Calculated properties

[MS-PBEl] Ge₂AlTaO₆ [Pmm2, no. 25]: electron band mass = 0.40 m₀
[r²SCAN] CaPbCl₄ [P4/mmm, no. 123]: electron band mass = 0.45 m₀
[r2SCAN-L] SrInClBr₂ [P2₁/m, no. 11]: electron band mass = 1.05 m₀
[PBEsol] Cd₄Pb₂Se₃STe₂ [C2, no. 5]: electron band mass = 0.30 m₀
[r²SCAN] Na4Au2PAs [Amm2] (remark: doubtful): electron band mass = 0.18 m₀
[mTASK] GaPTe2Se2 [P1]: electron band mass = 0.72 m₀
[LDA] CdZnIn4O8 [R3m]: electron band mass = 0.15 m₀
[PBEsol] Pb₂Hg₄Se₃S₃ [P1, no. 1] (remark: doubtful: it relaxed to a cell whose proportions differ from the given one's by over 8%): electron band mass = 0.41 m₀
[r²SCAN] CdHg₂ZnS₃Se [Pm, no. 6]: electron band mass = 0.08 m₀
[MS1] Ag₂SrI₄ [C2/m, no. 12]: electron band mass = 0.32 m₀
[AK13] CdPbSSe [P3m1, no. 156]: electron band mass = 1.17 m₀
[mTASK] K2NaAs [F-43m]: electron band mass = 0.32 m₀
[PBEsol] In4AlP4As [I-4m2]: electron band mass = 0.07 m₀
[r2SCAN+D3(BJ)+SOC] LiZnBiF₆ [P3, no. 143]: electron band mass = 2.09 m₀
[LDA] CsMg₄As₃ [P4/mmm, no. 123]: electron band mass = 0.31 m₀
[r²SCAN] Sr₂SnS₃ [C2/c, no. 15] (remark: doubtful): electron band mass = 0.40 m₀
[PBEsol+SOC] CsTlO₂ [R3̄m, no. 166]: electron band mass = 0.28 m₀
[PBEsol] FrRuF₆ [R3̄m, no. 166] (remark: doubtful): electron band mass = 5.03 m₀
[LDA] Mg4ZnO5 [R-3m]: electron band mass = 0.35 m₀
[SCAN] CsRb₂Au₃Bi₂ [R3̄m, no. 166] (remark: doubtful): electron band mass = 0.35 m₀
[LDA] In3GaTeSeS2 [Pm] (remark: doubtful: it relaxed to a cell whose proportions differ from the given one's by over 8%): electron band mass = 0.30 m₀
[HSE06] Be₂Al₂Si₂P₃N₃ [P1, no. 1]: electron band mass = 0.45 m₀
[r²SCAN] CuAl₂PSe₂ [I4̄m2, no. 119] (remark: doubtful): electron band mass = 0.51 m₀
[r²SCAN] Li₂Pb₂S₃ [C2/m, no. 12]: electron band mass = 0.29 m₀